DFT results

bare Mo(110) against β-Si3N4(0001) with OH and NH densities of 6.0 and 6.0 nm⁻², initial uptake of MoCl5 after the inhibitor 3-hexyne (100 Pa; a layer with a one-molecule gap in each cell wherever it stays), precursor at 10 Pa by transition-state theory on r2SCAN+rVV10 (no better than guessing on published processes) (remark: this method missed its lab check on sticking probabilities; first steps on ideal surfaces, not a film's selectivity; the slab has a lower form; this approach missed its lab check on selectivity; uptake on Mo(110) may be too high; uptake on hydroxylated Si3N4 may be too high) => log10 of the uptake rate on Mo(110) over that on hydroxylated Si3N4 (400 °C) 4.8, log10 of the uptake rate on Mo(110) over that on hydroxylated Si3N4 (550 °C) 4.7